First-principles data

PBEsol ΔSCF on r²SCAN+rVV10 geometries run on Si(100)-(2×1), with one H on each dimer atom, surface Si atom (bonded to 3 Si, and to O of the adsorbate; level with the adsorbate-free surface's top heavy atom) beside reacted acetone (turned into C3H7O (with H from the slab, on Si)), coverage 0.85 per nm² (remark: other products may be lower) finished: core-level Si 2p3/2 binding energy (from the vacuum level of the adsorbate-free surface, calibrated to one measured line) = 104.72 eV, core-level Si 2p3/2 binding-energy shift (relative to the substrate's own line) = 0.73 eV
PBEsol ΔSCF on r²SCAN+rVV10 geometries run on dried a-SiO2 slab with a free OH coverage of 1.4 nm⁻² and strained Si exposed at the surface, surface Si atom (bonded to 4 O, and to N of the adsorbate; 1.4 Å below the adsorbate-free surface's top heavy atom) beside intact adsorbed HfCp(NMe2)3, adsorbed at a surface density of 0.69 × 10¹⁴ per cm² (remark: its lab check passed, but had no case like this; one small patch, and a learned potential made the glass; the surface is metastable, as it has a lower form; partly dissociated, with a bond stretched by over 18%) finished: core-level Si 2p3/2 binding energy (from the vacuum level of the adsorbate-free surface, calibrated to one measured line) = 108.75 eV, core-level Si 2p3/2 binding-energy shift (relative to the substrate's own line) = 0.18 eV
RPBE ΔSCF on r²SCAN+rVV10 geometries run on uncovered (111) face of CoSi2 with a terminal silicon–cobalt–silicon trilayer, surface Si atom (bonded to 3 Co and 3 Si, and to N of the adsorbate; level with the adsorbate-free surface's top heavy atom) beside intact adsorbed HNMe2, adsorbed at a surface density of 0.91 × 10¹⁴ per cm² (remark: its lab check passed, but had no case like this) finished: core-level Si 2p3/2 binding energy (from the Fermi level, calibrated to one measured line) = 99.53 eV, core-level Si 2p3/2 binding-energy shift (relative to the substrate's own line) = 0.03 eV
RPBE ΔSCF on r²SCAN+rVV10 geometries run on clean NiSi(010) (Pnma setting, b the shortest axis), surface Si atom (bonded to 4 Ni and Si, and to O of the adsorbate; 0.1 Å above the adsorbate-free surface's top heavy atom; one of 2 alike) beside reacted EtCOOH (split into C3H5O (on Ni and Si) and OH (on Si)), adsorbed at a surface density of 0.89 × 10¹⁴ per cm² (remark: its lab check passed, but had no case like this; the thin slab distorts; the surface is metastable, as it has a lower form; other products may be lower) finished: core-level Si 2p3/2 binding energy (from the Fermi level, calibrated to one measured line) = 99.79 eV, core-level Si 2p3/2 binding-energy shift (relative to the substrate's own line) = 0.12 eV
r²SCAN ΔSCF on r²SCAN+rVV10 geometries run on amorphous Si3N4 with 4.3 NH2 and 4.3 NH per nm², surface Si atom (bonded to 3 N, and to C of the adsorbate; 1.8 Å below the adsorbate-free surface's top heavy atom) beside reacted 3-hexyne (inserted into a surface Si-N bond), coverage 0.86 per nm² (remark: its lab check passed, but had no case like this; one small patch, and a learned potential made the glass; the surface is metastable, as it has a lower form; other products may be lower) finished: core-level Si 2p3/2 binding energy (from the vacuum level of the adsorbate-free surface, calibrated to one measured line) = 104.83 eV, core-level Si 2p3/2 binding-energy shift (relative to the substrate's own line) = -0.41 eV, initial-state part of the Si 2p3/2 shift (relative to the substrate's own line) = -0.32 eV, final-state (screening) part of the Si 2p3/2 shift (relative to the substrate's own line) = -0.09 eV